First-principles data

crystal  space group  case  functional  remark  closest potassium–oxygen distance, charge state -5 [Å]
o-HfO2  Pca21  K interstitial defect  r2SCAN  this charge state isn't settled  2.22